Formula, Space group, System, Functional, Calculated band gap [eV]
monoclinic ZnHgMg2Te4, Pm, -, HSE06, 1.46
tetragonal Al5NiPtRu3, P4mm, [001]–[100] shear strain: +4.5%, HSEsol+SOC, 0.00
monoclinic Cd2Cu4Ge2SeSTe6, Cm, biaxially strained by +1.5% in the (001) plane, vdW-DF-cx, 0.00
tetragonal MgPb3S4, P4/mmm, -, MS-B86bl, 0.56